DFT results

Crystal, Symmetry, Case, Functional, Remark, Result
ordered Mn₃Ge₀.₅Si₀.₅, P4/mmm, "V_Mn (q = 0) center (next to 4 Ge and 8 Mn), 32 atoms per supercell", PBEsol+DMFT, -, largest lasting moment of a d shell in the paramagnet 2.719 μB; largest instantaneous moment of a d shell 3.117 μB
Hf5TaC4N2, P-3m1, -, DFT-PBEsol, -, density of states within about 0.4 eV of the Fermi level 0.195 states/eV per atom
L10 AuCu, P4/mmm, "(101) facet, 15.5-Å-thick slab", SevenNet-0 (machine-learned potential), -, surface energy 0.90 J/m²
Ni₃Ge, I4/mmm, "(100) facet, 5.4-Å-thick slab", HISS, doubtful: it includes the strain energy of another functional's geometry, surface energy 2.05 J/m²
RhSi₂, C2/m, "Pt_Rh center, 1 of 12 replaced", DFT-r2SCAN, -, substitution energy 0.14 eV
Na₃InCl₆, R3̄, "Br_Cl center, 1 of 18 replaced", DFT-r2SCAN, -, substitution energy 0.39 eV
Co2PdSi2, P4/mbm, "(100) surface, 6.6 Å film", DFT-r2SCAN, -, surface energy 2.13 J/m²
BaMgS₂, Pmmn, "(001) facet, 9.4-Å-thick slab", DFT-PBEsol, -, calculated band gap 2.09 eV
SrCoZnP, P4/nmm, "(101) facet, 10.6-Å-thick slab", DFT-r2SCAN, -, calculated band gap 0.00 eV
MgBrAt, C2/m, "isolated sheet, 1-layer", HSE06+D3, -, ionization potential 6.36 eV
Pb₆SeS₂Br₆, C2/m, -, rev-vdW-DF2, -, hole mass (harmonic mean over directions) 0.509 m_e
RhIn₂, Fm3̄m, -, DFT-PBEsol, without LO-TO splitting, top optical phonon 168 cm⁻¹